| Formula | Symmetry | Method | Remark | Enthalpy of mixing ΔH_mix from the Cmcm end members AgNbSe3 and AgNbS3 [meV atom⁻¹] |
|---|---|---|---|---|
| Nb2Ag2SeS5 | Cm | SG4 | doubtful: it includes the strain energy of another functional's geometry | -0.386 |